Calculated properties

amorphous Al2O3/amorphous InGa3Zn2O8 heterostructure, added N atom (bonded to 5 Al at 1.84 to 2.23 Å; 5.4 Å into the amorphous Al2O3 from the interface) at an O vacancy with added N (charge -1; 5.4 Å into the amorphous Al2O3 from the interface) in a stack
functional: HSE06
remark: one small model of the interface; includes a wider rearrangement of the stack
ground-state intrinsic atomic orbital charge q_IAO of N: -1.11 e

nitrided GeO2 on Ge(001), N atom (bonded to 3 Ge at 1.82 to 1.92 Å; 3.7 Å from the defect's centre; 0.9 Å into the amorphous GeO2 from the interface) at a Ge dangling bond (backed by three Ge) (charge -1; 0.5 Å into the Ge from the interface) in a stack
functional: HSE06
remark: one small model of the interface
ground-state intrinsic atomic orbital charge q_IAO of N: -0.96 e

Si2N2O/Si(001) interface, N atom (bonded to 3 Si at 1.69 to 1.79 Å; 4.5 Å from the defect's centre; 0.7 Å into the amorphous Si2N2O from the interface) at an N vacancy (charge -1; 3.2 Å into the amorphous Si2N2O from the interface) in a stack
functional: HSE06
remark: one small model of the interface
ground-state intrinsic atomic orbital charge q_IAO of N: -1.12 e

amorphous SiO2 on amorphous InGaZnO4 (model 2), added N atom (bonded to 1 H at 1.01 Å and 2 Si at 1.69 to 1.70 Å; 5.9 Å into the amorphous SiO2 from the other interface) at an O vacancy with added NH (charge 0; 6.3 Å into the amorphous SiO2 from the interface) in a stack
functional: HSE06
remark: one small model of the interface
ground-state intrinsic atomic orbital charge q_IAO of N: -1.10 e

Si3N4 on Si(001), N atom (bonded to 3 Si at 1.76 to 1.82 Å; 3.6 Å from the defect's centre; 0.3 Å into the amorphous Si3N4 from the interface) at an N vacancy with added H (charge 0; 0.3 Å into the amorphous Si3N4 from the interface) in a stack
functional: HSE06
remark: one small model of the interface; atoms move off their sites
ground-state intrinsic atomic orbital charge q_IAO of N: -1.00 e

commensurately strained Al0.25Ga0.75N on (0001) GaN, N atom (bonded to 1 Al at 1.90 Å and 3 Ga at 1.95 to 2.00 Å; 3.1 Å from the defect's centre; 6.1 Å into the Al0.25Ga0.75N from the interface at the Ga face (0001) of GaN) at an N vacancy (charge 0; spin moment 1 μB; 6.1 Å into the Al0.25Ga0.75N from the interface at the Ga face (0001) of GaN) in a stack
functional: HSE06
remark: one small model of the interface; the alloy is an ordered stand-in
ground-state intrinsic atomic orbital charge q_IAO of N: -0.89 e

SiO2 on the polar faces of GaN, N atom (bonded to 1 Si at 1.85 Å and 3 Ga at 1.94 to 2.00 Å; bonded to the added Si; 1.4 Å into the GaN from the interface at the Ga face (0001) of GaN) at a Ga dangling bond (backed by three N) with Si in place of the Ga (charge 0; 0.6 Å into the GaN from the interface at the Ga face (0001) of GaN) in a stack
functional: HSE06
remark: one small model of the interface
ground-state intrinsic atomic orbital charge q_IAO of N: -0.87 e

4H-SiC(11-20)/SiO2 interface structure, added N atom (bonded to 3 Si at 1.78 to 1.79 Å; 2.5 Å into the 4H-SiC from the interface) at N on C's site with added H (charge 0; 2.1 Å into the 4H-SiC from the interface) in a stack
functional: HSE06
remark: one small model of the interface
ground-state intrinsic atomic orbital charge q_IAO of N: -1.05 e